Computed values

Compound & Symmetry & Method & Result \\
\hline
Sn2CuV & P4/nmm & r²SCAN & maximum ρλ over the transport axes 47.6 ×10⁻¹⁶ Ω m² \\
TlCu2O10Se2 & C2/m & r²SCAN & nearest-neighbour bond length d(Se–O) 1.61 angstrom; nearest-neighbour bond length d(Cu–O) 1.78 angstrom; nearest-neighbour bond length d(Tl–O) 2.91 angstrom \\
RbTa(PO4)2 & C2/m & r²SCAN & Rb 4p PDOS per atom integrated over occupied states 6.0; barycentre of the filled part of the Rb 4p band referenced to the valence band edge E_v -7.73 eV; Ta 5d PDOS per atom integrated over occupied states 2.3; barycentre of the filled part of the Ta 5d band referenced to the valence band edge E_v -4.88 eV; P 3p PDOS per atom integrated over occupied states 1.1; barycentre of the filled part of the P 3p band referenced to the valence band edge E_v -5.00 eV \\
Ta2SnTe4 & P21/c & r²SCAN+rVV10 & formation energy -0.38 eV per atom \\
C5H12Cl2N4OZn & P-1 & r²SCAN+rVV10 & electron effective mass along a direction 10° from [011] 2.4 m0; electron effective mass at 5° from the a axis 10 m0; electron effective mass along a direction 14° from [01−1] 14 m0 \\
C17H14BrFO2S & P-1 & r²SCAN+rVV10 & energy offset between the first and second valence bands 0.00 eV \\
ZnRuSc & I4mm & r²SCAN & Ru NQCC (absolute value) 26.5 MHz; highest zero-field quadrupole resonance frequency of the Ru nuclei 7.95 MHz; V_zz at the Zn nucleus 0.47 ×10²¹ V/m²; η_Q(Zn) 0.00; Zn NQCC (absolute value) 1.38 MHz; highest zero-field quadrupole resonance frequency of the Zn nuclei 0.413 MHz \\
CrPtGeO6 & P42nm & r²SCAN & nearest-neighbour bond length d(Ge–O) 1.88 angstrom; nearest-neighbour bond length d(Cr–O) 1.91 angstrom; nearest-neighbour bond length d(Pt–O) 1.97 angstrom \\